r²SCAN run on orthorhombic Cu1 Pt1 Sb1 [Cmce, orthorhombic] finished: Fermi-level DOS including spin-orbit effects = 0.36 per eV per atom
r²SCAN run on tetragonal Bi2 Mo1 Ti5 [I4/mmm, tetragonal] finished: absorptive part of the interband relative permittivity at 0.5 eV = 44, absorptive part of the interband relative permittivity at 0.75 eV = 31, absorptive part of the interband relative permittivity at 1 eV = 30, absorptive part of the interband relative permittivity at 1.25 eV = 34, absorptive part of the interband relative permittivity at 1.5 eV = 26, absorptive part of the interband relative permittivity at 2 eV = 24